Computed values

With BEEF-vdW, we obtain for neutral C in an interstitial position in tetragonal Ca₂AgAl₇ in P4mm, #99 (40-atom cell) a density of states N(E) averaged over approximately EF ± 0.4 eV of 0.316 states/eV per atom.
With LAK, we obtain for orthorhombic Fr₃KBr₂Cl₂ in Cmmm, #65 an electron effective mass m* of 0.37 m₀.
Calculations on Ag2CuGa2 in I4mm with hybrid DFT (HSE06) yield a theoretical bandgap energy of 0.00 eV.
Calculations on CdHg3S2TeSe in Imm2 with PET-OMAD-S (machine-learned potential) yield an atomic volume of 28.3 Å^3/atom.
Calculations on orthorhombic Mg₆Zr₃Sc₅ in Amm2, #38 with DFT (PBEsol) yield a density of states N(E) averaged over approximately EF ± 0.4 eV of 0.847 states/eV per atom.
With DFT (r2SCAN), we obtain for Fe incorporated on the Ti sublattice (6-fold site) in Ti₄AlN₃ MAX phase (4.17% Fe) a lattice constant a of 2.981 angstrom, a c-axis length of 23.39 angstrom, an average distance from the dopant site to its 6 nearest neighbors of 2.150 angstrom and a change in cell volume per atom of -0.051 %.
With PET-OMat-S (machine-learned potential), we obtain for a neutral Sr interstitial in cubic Sr₆Mg₂N in Fm3̄m, #225 (36-atom cell, from the pure elements) a ΔEf of 2.09 eV.
With DFT (PBEsol), we obtain for monoclinic Sc₂FeSiGe in C2/m, #12 an atomic volume of 16.1 Å^3/atom.
With DFT (PBEsol), we obtain for a neutral Rh-on-Ir antisite in NbIr2Rh in P4/mmm (32-atom cell) a density of states N(E) averaged over approximately EF ± 0.4 eV of 0.476 states/eV per atom.
With optB88-vdW, we obtain for triclinic Ru₂Zn₁₁In in P1, #1 (close pair) (remark: doubtful: it includes the strain energy of another functional's geometry) a defect–defect interaction energy (negative if attractive) of 0.015 eV.
With hybrid DFT (HSE06), we obtain for cubic Hf₂MnRh(110) in Fm3̄m, #225 (4.5 Å film) a magnetic moment per atom of 0.63 μB per atom.
With hybrid DFT (HSE06), we obtain for orthorhombic Rh₃Ni(110) in Pmmm, #47 (10.8 Å film) a density of states N(E) averaged over approximately EF ± 0.2 eV of 1.035 states/eV per atom.
With MS-B86bl, we obtain for a neutral Au interstitial in tetragonal Sr₂MgAu₄Si₃ in P4̄m2, #115 (40-atom cell) a density of states N(E) averaged over approximately EF ± 0.4 eV of 0.358 states/eV per atom.
Calculations on tetragonal FePt₂Ni in P4/mmm, #123 with optB86b-vdW yield a density of states N(E) averaged over approximately EF ± 0.4 eV of 1.005 states/eV per atom, a spin polarization near the Fermi level of -49.89 % and a largest single-site spin moment (m_max) of 3.073 Bohr magnetons.
With optB88-vdW, we obtain for La incorporated on the Sr sublattice in monoclinic Sr₂VPO₇ in Cm, #8 (1 in 6) (remark: doubtful: it includes the strain energy of another functional's geometry) a substitution energy of 0.06 eV.
Calculations on Zr incorporated on the Mo sublattice (site 2 of 2) in β′-molybdenum trioxide in P2₁/c, #14 (1 in 8) with r²SCAN+rVV10 yield a total spin magnetic moment of the cell of 2 Bohr magnetons and a largest single-site spin moment (m_max) of 0.742 Bohr magnetons.
With DFT (PBEsol), we obtain for Al incorporated on the Si sublattice in orthorhombic Y₂Cu₃Si in Pmm2, #25 (1 in 4) a substitution energy of 0.72 eV.
Calculations on a neutral Te interstitial in monoclinic Hf₃S₂Se₃Te in Cm, #8 (27-atom cell) with rVV10 yield a density of states N(E) averaged over approximately EF ± 0.4 eV of 0.106 states/eV per atom.
With r²SCAN+rVV10, we obtain for I incorporated on the Se sublattice in trigonal TiPt₂S₅Se in P3m1, #156 (1 in 4) a substitution energy of 0.13 eV.
With DFT (r2SCAN), we obtain for N incorporated on the S sublattice (next to 2 Nb and 1 Ta) in a sheet of HfTaNb₂S₈ (1 in 24) (remark: doubtful) a WF of 5.48 eV.
Calculations on Sc2NbSi2 in P4/mbm with DFT (r2SCAN) yield a lattice constant a of 6.895 angstrom, a c-axis length of 3.776 angstrom, a calculated density of 4.421 g/cm^3, a ⟨dNN⟩ of 2.610 angstrom and a shortest interatomic distance of 2.466 angstrom.
With DFT (r2SCAN), we obtain for rhombohedral Sc₄Pd₂NiZn(112̄0) in R3̄m, #166 (9.2 Å film) a WF of 3.48 eV.
With HSE03, we obtain for tetragonal Mg₉InGa₂ in P4/mmm, #123 a density of states N(E) averaged over approximately EF ± 0.4 eV of 0.361 states/eV per atom.
Calculations on orthorhombic ordered Ba₀.₅Sr₀.₅Ir in Pmc2₁, #26 with BEEF-vdW yield a theoretical bandgap energy of 0.00 eV.